Within PBEsol+DMFT at 600 K with a fixed double counting, Co2Ti9LiC9 (P4/mmm) (double counting: fixed, bands: pbesol, kelvin: 600) is found to have a magnetic ions' share of the states at the poorer edge of the gap by DMFT, taken as 0 if there is no gap or a wide band sets it of 0.00 %. Within r2SCAN+U, KFe2Ge4O11(OH) (P-1) is found to have a density of 4.90 g/cm³. Within HSE06, TiIn6CaNa8S16 (P2/m) is found to have a magnetic moment of 0.00 μB/atom. Pt3Co (P-6m2) (double counting: fixed, bands: pbesol, kelvin: 600) was studied in PBEsol+DMFT at 600 K with a fixed double counting, where its magnetic ions' share of the states at the poorer edge of the gap by DMFT, taken as 0 if there is no gap or a wide band sets it equals 0.00 % and its mean lasting moment of the Co atoms by DMFT equals 1.67 μB. Within r2SCAN+rVV10, Cu2CSe3 (C2) is found to have a density of 5.45 g/cm³, an energy above competing phases of 93 meV/atom, a cohesive energy of 4.06 eV/atom and a states at Fermi level of 0.34 per eV per atom. BaMgAsF (P4/nmm) was studied in r2SCAN+rVV10, where its magnetic moment equals 0.00 μB/atom. RuTlO4 (P-1) was studied in r2SCAN+U, where its density equals 8.32 g/cm³ and its energy above competing phases equals 53 meV/atom. Within r2SCAN, AlMoTi2 (Fm-3m) is found to have a bulk modulus of 158 GPa.